DFT results

MgCuZn3 (Cmcm) | DFT-r2SCAN | unscreened Drude plasma energy: 6.33 eV | lowest unscreened intraband plasma energy over electric-field directions: 5.12 eV | lowest volume plasmon energy E_p: 11.90 eV | Q_LSP (−ε′/ε″) at 633 nm: 1.1 | opaque-surface solar absorptance α_sol: 20 % | fraction of daylight transmitted by a 10-nm-thick film: 17 %